Al$_{2}$SSe$_{2}$ (Imm2); r²SCAN+D3(BJ) (remark: without LO-TO splitting); maximum zone-center phonon frequency (no LO-TO splitting) 497 cm⁻¹
TiCu$_{2}$Al (Fm$\bar{3}$m), -1.5% uniaxial strain along [110]; EAM (force field) (remark: without LO-TO splitting); maximum zone-center phonon frequency (no LO-TO splitting) 259 cm⁻¹
ScIn$_{2}$AlO$_{6}$ (C2/m); MACE-MPA-0 (machine-learned potential) (remark: without LO-TO splitting); maximum zone-center phonon frequency (no LO-TO splitting) 656 cm⁻¹
TiSe3 (P21/m), +2.4% shear strain between [010] and [100]; r²SCAN+D3(BJ) (remark: without LO-TO splitting); maximum zone-center phonon frequency (no LO-TO splitting) 338 cm⁻¹
ZnInNO (Pmc2$_{1}$); PBEsol+U+D4 (remark: without LO-TO splitting); maximum zone-center phonon frequency (no LO-TO splitting) 581 cm⁻¹
LaRu2Al2 (I4/mmm); DFT (PBEsol) (remark: without LO-TO splitting); maximum zone-center phonon frequency (no LO-TO splitting) 362 cm⁻¹
ZrNbMoN$_{3}$ (P$\bar{3}$m1); DFT (PBEsol) (remark: without LO-TO splitting); maximum zone-center phonon frequency (no LO-TO splitting) 658 cm⁻¹
ordered Cd$_{0.6}$Zn$_{0.4}$Se$_{0.8}$Te$_{0.2}$ (Cm); r2SCAN meta-GGA (remark: without LO-TO splitting); maximum zone-center phonon frequency (no LO-TO splitting) 211 cm⁻¹
tin triphosphide (Pmm2), on the lattice of SnAs3; HSE06 hybrid DFT (remark: without LO-TO splitting); maximum zone-center phonon frequency (no LO-TO splitting) 359 cm⁻¹
Au2AgZn (P4/mmm); WC (remark: without LO-TO splitting); maximum zone-center phonon frequency (no LO-TO splitting) 196 cm⁻¹
ordered CaCd$_{0.5}$Zn$_{0.5}$O$_{2}$ (I$\bar{4}$2m); DFT (PBEsol) (remark: without LO-TO splitting); maximum zone-center phonon frequency (no LO-TO splitting) 491 cm⁻¹
La$_{2}$Cu$_{3}$Si (Pmm2); r2SCAN meta-GGA (remark: without LO-TO splitting); maximum zone-center phonon frequency (no LO-TO splitting) 321 cm⁻¹
Heusler MnCo$_{2}$Si (Fm$\bar{3}$m), +1% biaxial strain in the (001) plane; DFT (PBEsol) (remark: without LO-TO splitting); maximum zone-center phonon frequency (no LO-TO splitting) 322 cm⁻¹
KAg$_{2}$SbCl$_{6}$ (R$\bar{3}$); PET-MAD-S 1.6 (machine-learned potential) (remark: without LO-TO splitting); maximum zone-center phonon frequency (no LO-TO splitting) 243 cm⁻¹
ordered MgSi$_{0.5}$Ge$_{0.5}$As$_{2}$ (I$\bar{4}$); HSE06 hybrid DFT (remark: without LO-TO splitting); maximum zone-center phonon frequency (no LO-TO splitting) 393 cm⁻¹
Ba$_{2}$RuZnO$_{6}$ (Fm$\bar{3}$m), -2% uniaxial strain along [111]; DFT (PBEsol) (remark: not the ground state; without LO-TO splitting); maximum zone-center phonon frequency (no LO-TO splitting) 725 cm⁻¹
MgNi$_{2}$Al (P4/mmm); DFT (PBEsol) (remark: without LO-TO splitting); maximum zone-center phonon frequency (no LO-TO splitting) 328 cm⁻¹
Cu$_{4}$AgAl$_{5}$ (P4/mmm); PET-OMat-S (machine-learned potential) (remark: without LO-TO splitting); maximum zone-center phonon frequency (no LO-TO splitting) 265 cm⁻¹
InAlP2 (P-4m2); SevenNet-0 (machine-learned potential) (remark: without LO-TO splitting); maximum zone-center phonon frequency (no LO-TO splitting) 391 cm⁻¹
AgScS$_{2}$ (P3m1); PET-OMAD-S (machine-learned potential) (remark: without LO-TO splitting); maximum zone-center phonon frequency (no LO-TO splitting) 353 cm⁻¹
Cu$_{3}$Zn$_{2}$Al (Cmmm); HSE06 hybrid DFT (remark: without LO-TO splitting); maximum zone-center phonon frequency (no LO-TO splitting) 285 cm⁻¹
AuSnSb (F$\bar{4}$3m); DFT-LDA (remark: without LO-TO splitting); maximum zone-center phonon frequency (no LO-TO splitting) 103 cm⁻¹
ZrPd2Al (Fm-3m), on the lattice of ZrPd2In; PET-OMat-S (machine-learned potential) (remark: without LO-TO splitting); maximum zone-center phonon frequency (no LO-TO splitting) 191 cm⁻¹
ordered Mg$_{0.5}$Cd$_{0.5}$GeP$_{2}$ (I$\bar{4}$); PET-OMat-S+D3(BJ) (machine-learned potential) (remark: without LO-TO splitting); maximum zone-center phonon frequency (no LO-TO splitting) 385 cm⁻¹